{"formula": "Ni₇GaAs₂ (nickel gallium arsenide)", "sg": "I4/mmm", "case": "(100) surface plane, thickness t = 7.2 Å", "xc": "HSE06", "remark": "doubtful: the cells may differ in a second way, such as a distortion that only some of them made, so their differences needn't come from the stated change", "work function [eV]": 4.73}
{"formula": "Hf4MnFe3", "sg": "P4/mmm", "case": "(110) surface, 11.0 Å film", "xc": "BEEF-vdW", "work function [eV]": 4.49}
{"formula": "Ca2CuO3", "sg": "Immm", "case": "(100) surface, 6.5 Å film", "xc": "PBEsol", "work function [eV]": 2.83}
{"formula": "Hf₂Co₃Ge (hafnium cobalt germanide)", "sg": "P6₃/mmc", "case": "(101̄0) surface plane, thickness t = 8.6 Å", "xc": "optPBE-vdW", "work function [eV]": 4.21}
{"formula": "Y-Cu-Zn compound Y₃Cu₄Zn₂", "sg": "C2/m", "case": "(110) surface plane, thickness t = 15.5 Å", "xc": "HISS", "work function [eV]": 3.54}
{"formula": "Ti-Nb-W-Al compound TiNbWAl", "sg": "F4̄3m", "case": "(110) surface plane, thickness t = 11.2 Å", "xc": "LDA", "work function [eV]": 4.31}
{"formula": "W-Ir-Rh compound W₂IrRh", "sg": "I4/mmm", "case": "(100) surface plane, thickness t = 3.9 Å", "xc": "HSEsol", "remark": "doubtful", "work function [eV]": 4.63}
{"formula": "MnCoCdSi (manganese cobalt cadmium silicide)", "sg": "P4mm", "case": "(110) surface plane, thickness t = 5.8 Å", "xc": "PBEsol", "work function [eV]": 4.55}